{"formula": "monoclinic NbNiPt", "sg": "#15", "xc": "PET-MAD-S 1.6 (machine-learned potential)", "V/N [Å^3/atom]": 14.4}
{"formula": "Y2GeS", "sg": "R-3m", "xc": "SOGGA", "V/N [Å^3/atom]": 22.3}
{"formula": "cubic SrPdTe", "sg": "#216", "xc": "DFT-r2SCAN", "V/N [Å^3/atom]": 27.2}
{"formula": "hexagonal CrAl₂", "sg": "#191", "xc": "DFT-r2SCAN", "V/N [Å^3/atom]": 13.5}